{"formula": "O-deficient, Fe-doped monoclinic Hf₀.₅Zr₀.₅O₂ (P21/c), 6.25% of cation sites holding Fe and 1.56% of O sites empty for charge neutrality", "case": "zero stress, one Hf₁₅Zr₁₅Fe₂O₆₃ special quasirandom structure (SQS)", "xc": "r2SCAN", "remark": "not checked against measurements", "mean optical permittivity": 4.78}
{"formula": "P42/nmc ZrO₂ with 6.25 cation% Si layered plane by plane into adjacent cation planes normal to the polar phase's b-axis", "case": "Zr₃₀Si₂O₆₄ cell at its equilibrium lattice parameters", "xc": "r²SCAN+rVV10", "remark": "not checked against measurements", "mean optical permittivity": 5.02}
{"formula": "O-deficient, Lu-doped monoclinic Hf₀.₅Zr₀.₅O₂ (P21/c), 6.25% of cation sites holding Lu and 1.56% of O sites empty for charge neutrality", "case": "zero stress, one Hf₁₅Zr₁₅Lu₂O₆₃ special quasirandom structure (SQS)", "xc": "LDA", "remark": "not checked against measurements", "mean optical permittivity": 5.07}
{"formula": "monoclinic P21/c ZrO₂ co-doped with Sc (3.12%) and Nb (3.12%) on the cation sublattice", "case": "zero stress, one Zr₃₀ScNbO₆₄ special quasirandom structure (SQS)", "xc": "r2SCAN", "remark": "not checked against measurements", "mean optical permittivity": 4.89}
{"formula": "polar Pca2₁ phase of HfO₂ with 12.5 cat.% Ga and 12.5 cat.% Nb", "case": "zero stress, one Hf₂₄Ga₄Nb₄O₆₄ special quasirandom structure (SQS)", "xc": "PBEsol", "remark": "not checked against measurements", "mean optical permittivity": 5.35}
{"formula": "Pca2₁ HfO₂ with 12.5% Ta on cation sites and 6.25% N on anion sites", "case": "zero stress, one Hf₂₈Ta₄O₆₀N₄ special quasirandom structure (SQS)", "xc": "PBEsol", "remark": "not checked against measurements", "mean optical permittivity": 5.53}
{"formula": "charge-compensated Mn-doped tetragonal Hf₀.₅Zr₀.₅O₂ (P42/nmc) with Mn on 6.25% of cation sites and vacancies on 3.12% of O sites", "case": "zero stress, one Hf₁₅Zr₁₅Mn₂O₆₂ special quasirandom structure (SQS)", "xc": "LDA", "remark": "not checked against measurements", "mean optical permittivity": 5.43}
{"formula": "P21/c Hf₀.₅Zr₀.₅O₂ co-doped with 6.25% Al and 3.12% Ce on the cation sublattice, charge-compensated by vacancies on 1.56% of O sites", "case": "zero stress, one Zr₁₅Hf₁₄Al₂CeO₆₃ special quasirandom structure (SQS)", "xc": "r²SCAN+rVV10", "remark": "not checked against measurements", "mean optical permittivity": 4.72}
{"formula": "charge-compensated Sr-doped tetragonal Hf₀.₅Zr₀.₅O₂ (P42/nmc) with Sr on 6.25% of cation sites and vacancies on 3.12% of O sites", "case": "zero stress, one Hf₁₅Zr₁₅Sr₂O₆₂ special quasirandom structure (SQS)", "xc": "r2SCAN", "remark": "not checked against measurements; the tetragonal cell is distorted, and is tetragonal only on average", "mean optical permittivity": 4.77}
{"formula": "polar Pca2₁ ZrO₂ containing Er on 12.5% of cation sites together with compensating O-site vacancies on 3.12% of O sites", "case": "zero stress, one Zr₂₈Er₄O₆₂ special quasirandom structure (SQS)", "xc": "LDA", "remark": "not checked against measurements; a more distorted form of the stress-free polar phase is lower", "mean optical permittivity": 5.29}
{"formula": "charge-compensated Er-doped tetragonal ZrO₂ (P42/nmc) with Er on 6.25% of cation sites and vacancies on 1.56% of O sites", "case": "Zr₃₀Er₂O₆₃ SQS supercell, one configuration, matched to the polar phase's (111) plane at +2% biaxial strain, own lowest-energy orientation", "xc": "LDA", "remark": "not checked against measurements; the tetragonal cell is distorted, and is tetragonal only on average", "mean optical permittivity": 5.42}
{"formula": "Ge-doped tetragonal Hf₀.₂₅Zr₀.₇₅O₂ (P42/nmc) with 3.12% of the cation sites substituted", "case": "zero stress, one Zr₂₄Hf₇GeO₆₄ special quasirandom structure (SQS)", "xc": "PBEsol", "remark": "not checked against measurements", "mean optical permittivity": 5.47}
{"formula": "HfO₂ in the monoclinic P21/c phase, Al substituting on 6.25% of cation sites and F on 3.12% of anion sites", "case": "zero stress, one Hf₃₀Al₂O₆₂F₂ special quasirandom structure (SQS)", "xc": "r2SCAN", "remark": "not checked against measurements", "mean optical permittivity": 4.41}
{"formula": "t-phase ZrO₂ (P42/nmc) doped with 3.12% Gd (cation-site basis) and 1.56% F (anion-site basis)", "case": "zero stress, one Zr₃₁GdO₆₃F special quasirandom structure (SQS)", "xc": "HSE06", "remark": "not checked against measurements", "mean optical permittivity": 4.69}
{"formula": "charge-compensated Y-doped tetragonal Hf₀.₅Zr₀.₅O₂ (P42/nmc) with Y on 6.25% of cation sites and vacancies on 1.56% of O sites", "case": "Hf₁₅Zr₁₅Y₂O₆₃ SQS supercell, one configuration, matched to the polar phase's (001) plane at +2% biaxial strain, own lowest-energy orientation", "xc": "r²SCAN+rVV10", "remark": "not checked against measurements; the tetragonal cell is distorted, and is tetragonal only on average", "mean optical permittivity": 4.59}
{"formula": "tetragonal (P42/nmc) Hf0.5Zr0.5O2 with Al on 12.5% of the cation sites, Ge on 6.25% of the cation sites and compensating vacancies on 3.12% of the O sites", "case": "stress-free, one quasi-random Hf13Zr13Al4Ge2O62 cell", "xc": "PBEsol", "remark": "not checked against measurements; the tetragonal cell is distorted, and is tetragonal only on average", "mean optical permittivity": 5.01}